Computed values

Crystal  Symmetry  Case  Method  Remark  Vacuum work function [eV]
Sr3Mg2Al4 (010) surface  No. 12  d_slab = 9.6 Å  optB88-vdW  -  3.45
Ru5Co2  R-3m  (11-20) surface, 6.6 Å film  DFT-PBEsol  -  4.54
ZrTiAg (110) surface  No. 107  d_slab = 8.7 Å  DFT (LDA)  -  4.02
CrMn2Co  P4/mmm  (110) surface, 8.1 Å film  DFT (LDA)  doubtful  5.17
TaWGe2Si2 (110) surface  No. 123  d_slab = 4.6 Å  HSE12s+SOC  -  4.54
B19 MoPt (110) surface  -  d_slab = 4.6 Å  rMS-RPBEl  -  4.65
WV2IrO8 (010) surface  No. 44  d_slab = 9.9 Å  DFT-r2SCAN  -  5.45
ZrVGe (001) surface  No. 139  d_slab = 14.4 Å  r²SCAN+rVV10  -  3.05
WMo  -  slab cut parallel to the (111) plane, approx. thickness 7 Å, Ta instead of the outermost W  DFT-HSE06  -  3.66
HfFeGe  I4/mmm  (100) surface, 3.7 Å film  mBEEF  doubtful  4.37
TaNb2Co9  -  (0001) film, about 12 Å thick (on the ordered crystal's own axes), with Pt for the outermost Co  optB86b-vdW  -  5.55
β-U2N3 (0001) surface  -  d_slab = 17.0 Å  PBEsol+SOC  -  4.03